crystal, functional, remark, "adatom adsorption energy at the lower step edge, referenced to the isolated atom (negative if bound) [eV]"
single Rh atom adsorbed at the B step edge (triangular microfacet) of Pt(111), RPBE, the same calculation in r2SCAN+rVV10 missed its lab check on metal adatoms; the program warned about an electronic state; functionals disagree on its spin, -4.097
isolated Cr adatom on Ag(111) at an A step (square microfacet), RPBE, the same calculation in r2SCAN+rVV10 missed its lab check on metal adatoms, -1.965